{"formula": "AuNi₂In", "sg": "I4̄m2", "xc": "HSE06", "density of states within about 0.2 eV of the Fermi energy [states/eV per atom]": 0.344, "mean Fermi velocity ⟨v_F⟩ [10⁵ m/s]": 8.194}
{"formula": "TiAgAl6", "sg": "P4/mmm", "case": "on the lattice of TiCuAl6", "xc": "LDA", "density of states within about 0.2 eV of the Fermi energy [states/eV per atom]": 0.573}
{"formula": "PdNi₂Ge₄", "sg": "R3̄m", "case": "ε_biax = +1.5% in the (0001) plane", "xc": "r2SCAN+rVV10", "density of states within about 0.2 eV of the Fermi energy [states/eV per atom]": 0.314, "energy difference ΔE with respect to the unstrained lattice [meV/atom]": 5.638, "average in-plane stress (tensile positive) [GPa]": 3.941}
{"formula": "half-Heusler MgPtSb", "sg": "F-43m", "xc": "MS1", "density of states within about 0.2 eV of the Fermi energy [states/eV per atom]": 0.400, "mean Fermi velocity ⟨v_F⟩ [10⁵ m/s]": 8.323}
{"formula": "Ta₅Ru", "sg": "Cmmm", "xc": "LDA", "density of states within about 0.2 eV of the Fermi energy [states/eV per atom]": 0.795}
{"formula": "Fe₅Ir", "sg": "C2/m", "xc": "HSE06", "density of states within about 0.2 eV of the Fermi energy [states/eV per atom]": 0.364, "DOS spin polarization near E_F [%]": -44.34, "largest local spin magnetic moment μ_spin [μ_B]": 3.208}
{"formula": "Hf₂Pt₃Al", "sg": "R3̄m", "xc": "r²SCAN", "density of states within about 0.2 eV of the Fermi energy [states/eV per atom]": 0.800, "direction-averaged ω_p [eV]": 3.215, "ħω_p,ab [eV]": 3.044, "ħω_p,c [eV]": 3.532, "(ρλ)_avg over directions [10⁻¹⁶ Ω m²]": 15.83, "ρ_0λ within the basal plane [10⁻¹⁶ Ω m²]": 17.27}
{"formula": "AgF", "sg": "I4/mmm", "xc": "r²SCAN", "density of states within about 0.2 eV of the Fermi energy [states/eV per atom]": 0.230, "mean Fermi velocity ⟨v_F⟩ [10⁵ m/s]": 2.016}
{"formula": "Co3GeAl2", "sg": "P4/mmm", "xc": "LDA", "density of states within about 0.2 eV of the Fermi energy [states/eV per atom]": 0.584, "DOS spin polarization near E_F [%]": 24.24, "largest local spin magnetic moment μ_spin [μ_B]": 0.439}
{"formula": "MgY₃O", "sg": "Pm3̄m", "xc": "LDA", "density of states within about 0.2 eV of the Fermi energy [states/eV per atom]": 0.662, "isotropic shear modulus μ (Hill approximation) [GPa]": 53.39, "Young's modulus (Voigt–Reuss–Hill average) [GPa]": 130.9, "elastic modulus C11 [GPa]": 146.8, "elastic modulus C12 [GPa]": 46.07, "elastic modulus C44 [GPa]": 55.51}
{"formula": "Cd₄Se₃Te", "sg": "Pmmm", "xc": "optB88-vdW", "density of states within about 0.2 eV of the Fermi energy [states/eV per atom]": 0.310}
{"formula": "RhCu₄Al₃", "sg": "P3m1", "xc": "OFR2", "density of states within about 0.2 eV of the Fermi energy [states/eV per atom]": 0.354}